DFT results

compound; symmetry; method; result
LaGaC; No. 12; DFT-r2SCAN; "number of electrons in occupied 5d states per La atom 1.9; occupied La 5d band center relative to the Fermi level -2.73 eV; number of electrons in occupied 4f states per La atom 0.1; occupied La 4f band center relative to the Fermi level -2.33 eV; number of electrons in occupied 4s states per Ga atom 1.0; occupied Ga 4s band center relative to the Fermi level -6.81 eV"
LaPdSn; No. 62; DFT-r2SCAN; "number of electrons in occupied 5s states per Sn atom 1.3; occupied Sn 5s band center relative to the Fermi level -7.38 eV; number of electrons in occupied 5p states per Sn atom 2.8; occupied Sn 5p band center relative to the Fermi level -2.13 eV"
Ba3In2Ga2Ge4; No. 164; DFT-r2SCAN; "number of electrons in occupied 4s states per Ga atom 1.3; occupied Ga 4s band center relative to the Fermi level -6.64 eV; number of electrons in occupied 4p states per Ga atom 2.5; occupied Ga 4p band center relative to the Fermi level -2.97 eV; number of electrons in occupied 4s states per Ge atom 1.4; occupied Ge 4s band center relative to the Fermi level -8.55 eV"
FeH2C8O8F12; P-1; r2SCAN+U+rVV10; "number of electrons in occupied 3d states per Fe atom 6.1; occupied Fe 3d band centre relative to the VBM -3.27 eV; number of electrons in occupied 1s states per H atom 0.4; occupied H 1s band centre relative to the VBM -9.76 eV; number of electrons in occupied 2p states per C atom 1.5; occupied C 2p band centre relative to the VBM -8.44 eV"
NaAgZrCl6; No. 163; r2SCAN+rVV10; "number of electrons in occupied 4d states per Ag atom 9.9; occupied Ag 4d band centre relative to the VBM -1.40 eV; number of electrons in occupied 4d states per Zr atom 2.3; number of electrons in occupied 3p states per Cl atom 5.5; occupied Cl 3p band centre relative to the VBM -2.60 eV"
TbCoSi; No. 129; DFT-r2SCAN; "number of electrons in occupied 5d states per Tb atom 2.3; occupied Tb 5d band center relative to the Fermi level -2.37 eV; number of electrons in occupied 3d states per Co atom 7.9; occupied Co 3d band center relative to the Fermi level -2.15 eV; number of electrons in occupied 3p states per Si atom 3.1; occupied Si 3p band center relative to the Fermi level -3.20 eV"
Sr2Pd2Ag; No. 71; DFT-r2SCAN; "number of electrons in occupied 4d states per Pd atom 9.6; occupied Pd 4d band center relative to the Fermi level -2.66 eV; number of electrons in occupied 4d states per Ag atom 9.9; occupied Ag 4d band center relative to the Fermi level -4.91 eV"
Zr2IrPt3Si4; No. 115; DFT-r2SCAN; "number of electrons in occupied 4d states per Zr atom 3.0; occupied Zr 4d band center relative to the Fermi level -2.73 eV; number of electrons in occupied 5d states per Ir atom 8.0; occupied Ir 5d band center relative to the Fermi level -4.07 eV; number of electrons in occupied 5d states per Pt atom 8.9; occupied Pt 5d band center relative to the Fermi level -5.08 eV"